First-principles data

Calculations on Rb substituting for Sr in SrIn2SnO6 [R3] (1 in 4) with DFT (PBEsol) yield an energy of substitution of 5.30 eV.